DFT results

crystal & symmetry & case & functional & result \\
\hline
orthorhombic intermetallic Au3Zn & Immm, #71 & - & WC & average DOS within approximately ±0.2 eV of the Fermi level 0.265 states/eV per atom; ⟨v_F⟩ 10.77 10⁵ m/s \\
hexagonal Ti6Ge2Si & P-62m, #189 & - & r²SCAN & average DOS within approximately ±0.2 eV of the Fermi level 0.522 states/eV per atom; modulus of rigidity (Hill average) 83.46 GPa; Hill-averaged Young's modulus 209.4 GPa; c11 265.8 GPa; c12 86.24 GPa; c13 100.5 GPa \\
TaNb2Si2 & P4/mbm & -0.8% biaxial strain in the (110) plane & TM & average DOS within approximately ±0.2 eV of the Fermi level 0.607 states/eV per atom \\
AgAuNiSn & P3m1 & at 5 GPa & r²SCAN & average DOS within approximately ±0.2 eV of the Fermi level 0.349 states/eV per atom \\